{"formula": "Re₂Se₃S", "sg": "P-1", "xc": "hybrid DFT (HSE06)", "calculated minimum direct band gap [eV]": 1.67}
{"formula": "PtPb₂O₄", "sg": "Pbam", "xc": "r2SCANh", "enthalpy of formation [eV per atom]": -1.00}
{"formula": "CdGeAsP", "sg": "I2₁2₁2₁", "xc": "DFT (r2SCAN)", "κL along the highest-κ direction at 300 K (r2SCAN, BTE) [W/mK]": 8.66}
{"formula": "AlCu₂BS₄", "sg": "I-4", "xc": "hybrid DFT (HSE06)", "calculated band gap [eV]": 3.02}
{"formula": "MoTi₄N₄", "sg": "I4/m", "xc": "DFT (r2SCAN)", "enthalpy of formation [eV per atom]": -1.63}
{"formula": "Nd2O2(O2)", "sg": "C2/m", "xc": "hybrid DFT (HSE06)", "lattice thermal conductivity along the a axis at 300 K from the Boltzmann transport equation with HSE06 [W/mK]": 10.77, "κL along b at 300 K (BTE, HSE06) [W/mK]": 11.06, "κL,c (300 K, BTE, HSE06) [W/mK]": 8.01, "phonon mean free path at which the normalized cumulative κL reaches 0.5 (BTE with HSE06, T = 300 K) [nm]": 34.3, "κL,avg (300 K, isotopically pure, BTE, HSE06) [W/mK]": 10.16, "proportion of heat-carrying phonon scattering due to 4-phonon interactions at 300 K (Peierls-Boltzmann equation, HSE06 hybrid functional) [%]": 5.1}
{"formula": "TiSn2O6", "sg": "P42/mnm", "xc": "r2SCANh", "atomic volume [Å^3/atom]": 11.4}
{"formula": "Al2SiTe", "sg": "I-42d", "xc": "QSGW with the vertex", "Eg (QSGW with vertex corrections) [eV]": 1.83, "minimum vertical gap Eg,dir at the vertex-corrected QSGW level [eV]": 1.83}
{"formula": "Tl2MgSiTe4", "sg": "I-42m", "xc": "DFT (r2SCAN)", "K0 [GPa]": 24}
{"formula": "CaGaGe", "sg": "P3m1", "xc": "DFT (r2SCAN)", "300 K resistivity of 8-nm-wide square nanowires from r2SCAN, corrected for spin-orbit interaction where applicable [μΩ cm]": 102.4, "τ_Drude (300 K, r2SCAN, SOC-corrected where applicable) [fs]": 3.5, "ρph(77 K) from Ziman's formula (r2SCAN, with any SOC correction) [μΩ cm]": 17.98, "unscreened free-carrier plasma energy (r2SCAN meta-GGA, any SOC correction included) [eV]": 4.14, "d ln ρe-ph/dT at T = 300 K (r2SCAN, SOC-corrected where applicable) [% per K]": 0.343, "ratio of the resistivity along the least conductive direction to that along the most conductive": 1.19}
{"formula": "Tl3Ca4O9", "sg": "C2/m", "xc": "DFT (r2SCAN)", "transport spin polarisation Pt (negative for minority spin) [%]": -99, "minimum plasma energy ħω_p over all directions [eV]": 0.47, "max. eigenvalue of the ωp tensor [eV]": 1.24, "product of bulk resistivity and electron mean free path [10⁻¹⁶ Ω m²]": 95.0, "minimum ρλ over the transport axes [10⁻¹⁶ Ω m²]": 45.2, "ρ0λ along the worst transport axis [10⁻¹⁶ Ω m²]": 269.4}
{"formula": "Ga₄TeSe₃", "sg": "P6₃mc", "xc": "r2SCAN+D4", "atomic volume [Å^3/atom]": 26.1}
{"formula": "BiRhMg", "sg": "P4₂/mnm", "xc": "r2SCAN+rVV10", "atomic volume [Å^3/atom]": 20.7}
{"formula": "melilite-type ZnBa₂Ge₂OS₆", "xc": "hybrid DFT (HSE06)", "calculated minimum direct band gap [eV]": 3.39}
{"formula": "Tc₃Ni₃₄O₄₀", "sg": "I4/mmm", "xc": "r2SCAN+U", "mass density [g/cm³]": 6.58, "energy relative to the most stable decomposition products [meV atom⁻¹]": 38}
{"formula": "In₂TeSe₄", "sg": "I4/m", "xc": "HSE06 with spin-orbit coupling, on the junction's k-mesh", "calculated junction material's electronic gap including spin–orbit effects [eV]": 2.04}
{"formula": "Cu₂La₃(105) surface", "sg": "I4/mmm", "xc": "DFT (r2SCAN)", "surface energy [J m-2]": 0.83}
{"formula": "olivine-type SnMg₂S₄", "xc": "r2SCAN+rVV10", "mass density [g/cm³]": 3.25, "energy relative to the most stable decomposition products [meV atom⁻¹]": 20, "cohesive energy (E_coh) [eV per atom]": 3.95, "experiment": "density 3.237 g/cm³ (orthorhombic, single crystal, calculated from X-ray cell)"}
{"formula": "Ta₅N₆", "sg": "P6₃/mcm", "xc": "r2SCAN, from the Fermi surface", "⟨ħω_p⟩ [eV]": 3.07}
{"formula": "Sc3AsTe3", "sg": "P21/m", "xc": "hybrid DFT (HSE06)", "calculated band gap [eV]": 0.00}
{"formula": "SnSiTe2", "sg": "Pm", "xc": "r2SCAN+rVV10", "K0 [GPa]": 36}
{"formula": "carlfriesite (CaTe₃O₈)", "xc": "hybrid DFT (HSE06)", "calculated band gap [eV]": 3.90}
{"formula": "Ni₄Pr₃Si₄", "sg": "Immm", "case": "gap: HSE06, wavelength: 193, period: 100, width: 30, height: 150", "xc": "Meep, on r2SCAN", "extinction ratio of the wire grid at 193 nm [dB]": 22.1, "wire-grid transmission for the passed polarisation at 193 nm [%]": 30}
{"formula": "cadmium silicon phosphide chalcopyrite", "case": "temperature: 600, carriers: holes, doping: 19", "xc": "r2SCAN's bands with HSE06's correction to the gap (with spin-orbit coupling)", "bandgap calculated with spin–orbit coupling (SOC) [eV]": 1.97, "experiment": "CdSiP2 (I-42d): band gap 2.2 eV"}